Formula	Symmetry	Method	Remark	Result
K$_7$O$_2$I$_2$Br	I4/mmm	r²SCAN+rVV10	-	electrons per atom (filled shells, K 3p) 6.0; band centre from the valence band top (filled shells, K 3p) -14.09 eV; electrons per atom (filled shells, O 2p) 5.4; band centre from the valence band top (filled shells, O 2p) -0.47 eV; electrons per atom (filled shells, I 5p) 5.7; band centre from the valence band top (filled shells, I 5p) -3.46 eV
Ta4SiB	P4/mcc	r2SCAN	-	states at the Fermi level per eV per atom of its element (Ta 5d) 0.44; states at the Fermi level per eV per atom of its element (Si 3p) 0.052; states at the Fermi level per eV per atom of its element (B 2p) 0.066
Co$_2$GeF$_8$	P$\bar{1}$	r²SCAN+U	-	electron density of states mass 34 m_e; effective density of conduction states at 300 K 5e+21 per cm³; distance to the next conduction band of its spin 0.02 eV; hole density of states mass 25 m_e; effective density of valence states at 300 K 3e+21 per cm³; distance to the next valence band of its spin 0.03 eV
Ca$_5$GeBr$_{12}$	C2/m	r²SCAN+rVV10	-	hole density of states mass 6.8 m_e; effective density of valence states at 300 K 4.4e+20 per cm³; distance to the next valence band 0.59 eV
Rb$_2$PuBr$_6$	Fm$\bar{3}$m	r²SCAN+rVV10 shifted to the HSE06 gap	-	direct absorption at 589 nm 0.00 per μm; efficiency of an ideal solar cell 0.5 μm thick by direct absorption 8.6 %
Ba$_2$Ag$_6$Ga$_3$	P$\bar{6}$2m	r2SCAN	-	interband ε2 (0.5 eV) 71; interband ε2 (0.75 eV) 39; interband ε2 (1 eV) 37; interband ε2 (1.25 eV) 28; interband ε2 (1.5 eV) 22; interband ε2 (2 eV) 19
La2Pa2Te7	Imm2	r²SCAN+rVV10	-	sizes of spin moments (with spin-orbit coupling, Pa) 0.80 μB; net spin moment (with spin-orbit coupling) 1.78 μB per formula unit
LiBaHoTe$_3$	Cmcm	HSE06	4f levels left out	computed band gap 1.52 eV